Fe2P3O10 (P21/m) by r2SCAN+U => calculated smallest valence-to-conduction band separation at the same k-point 0.50 eV
tetragonal Ba3 Na2 (I4/mmm) by G0W0 from r2SCAN => G0W0 electron lifetime at 2 eV 2.4 fs, electron IMFP at 2 eV (G0W0) 0.5 nm, electron IMFP at 5 eV (G0W0) 0.2 nm, quasihole lifetime at 2 eV from one-shot GW 1.1 fs, hole λ$_{inel}$ (2 eV, G₀W₀) 0.6 nm
tetragonal Ag1 Ga1 S4 Zn2 (I$\bar{4}$), temperature: 600, bands: hse06, carriers: holes, doping: 19 by phonons at Γ and the response to a field (r2SCAN+rVV10) => low-frequency dielectric constant used as input to AMSET 8.7, effective PO phonon energy ħω_PO 40 meV
bilayer Ruddlesden-Popper Sr$_{3}$Mo$_{2}$O$_{7}$ by r2SCAN, from the optical spectrum => free-carrier plasma energy 2.57 eV
tetragonal Nb1 Ni1 O4 (I4$_{1}$md), (110) face by DFT (r2SCAN) => surface energy per unit area 1.16 J/m²
HoCoGe3 (Cmmm), (101) surface, no spin by DFT (r2SCAN) => surface energy per unit area 1.33 J/m²
orthorhombic K1 Li2 P1 (Pmmn), (001) face by DFT (r2SCAN) => ionisation energy 1.90 eV
Mn3GaC (Pm-3m) by DFT (r2SCAN) => calculated density 6.50 g/cm^3, E$_{hull}$ (compound itself excluded from the hull) -5 meV per atom, cohesive energy of the solid 4.19 eV per atom, DOS(E$_{F}$) 0.46 per eV per atom
LuTa7O19 (P-6c2) by r2SCAN+rVV10 => max. AOFM for longitudinal acoustic waves 2.89 10⁻¹⁵ s³/kg, max. Brillouin FOM (n⁷p²/ρv) 225 10⁻⁹ m² s/kg, mean refractive index change per unit pressure -0.37 10⁻³ per GPa, largest stress-optical coefficient 20.08 per TPa
hexagonal Al1 Te1 (P6$_{3}$/mmc) by PBEsol, with HSE06's band energies => weighted hole mobility μ(m*$_{DOS}$/m$_{e}$)^(3/2) 72 cm²/Vs, basal-plane hole mobility (tetragonal, trigonal or hexagonal crystal) 93 cm²/Vs
triclinic La2 O7 Sn2 (P$\bar{1}$) by DFT (r2SCAN) => calculated density 6.41 g/cm^3, E$_{hull}$ (compound itself excluded from the hull) 178 meV per atom, cohesive energy of the solid 5.75 eV per atom
tetragonal Al1 In1 Te4 Zn1 (I$\bar{4}$) by DFT (r2SCAN) => calculated density 5.17 g/cm^3, E$_{hull}$ (compound itself excluded from the hull) -2 meV per atom, cohesive energy of the solid 2.90 eV per atom